Computed values

compound  symmetry  theory  intensity reflection coefficient at 450 nm [%]  intensity reflection coefficient at 550 nm [%]  intensity reflection coefficient at 633 nm [%]  intensity reflection coefficient at 650 nm [%]
Ca2Ir4GeP3  P-4m2  DFT (r2SCAN)  40  48  52  54
InSnSb  R3m  r²SCAN+rVV10  75  73  73  74
Eu2BN2Cl  R-3m  DFT (r2SCAN)  11  13  18  18
Nb2PtAu  Cmmm  DFT (r2SCAN)  51  58  65  65